Simulation summary

Compound & System & Method & Remark & Mean ICOHP in the starting surface of the aluminum–aluminum back bonds that remain intact, surface Al subsequently bonded to 1 added S [eV] & Average back-bond ICOHP to Al after surface modification (unbroken bonds, surface Al with 1 added S) [eV] \\
\hline
S adsorbed on clean Al(111), coverage 10.9 nm⁻² & 0.83 nm² slab cell & r2SCAN+rVV10 & a rebuilt layer, which a real surface needn't reach; from a provisional projection & -1.79 & -1.91 \\